compound	symmetry	case	theory	remark	mean density of states in a window of roughly ±0.2 eV centred on EF [states/eV per atom]
YSc₃Ni₄	R-3m, No. 166	-	GAM	-	0.689
TiTa₅W₆(001) slab	Immm, No. 71	d_slab = 6.8 Å	DFT-HSE06	-	0.802
Ti₆Ga₂As	P-62m, No. 189	-	DFT-PBEsol	-	0.803
La₃Zn₂(110) slab	I4/mmm, No. 139	d_slab = 7.9 Å	r2SCAN+SOC	doubtful	0.825